r²SCAN gives Hg1 S3 Te3 Zn5 [P3m1] a lattice parameter a of 4.105 Å and a c-axis length of 20.51 Å.
r²SCAN gives Sn incorporated on the Sb sublattice (SnSb) (site 1 of 3) in Al2 As2 In3 Sb3 [R3m] (11.1% Sn-doped) a lattice parameter a of 4.369 Å, a c-axis length of 54.45 Å, an avg. dopant–NN distance (4 neighbors) of 2.741 Å and a lattice volume change on a per-atom basis of -0.411 %.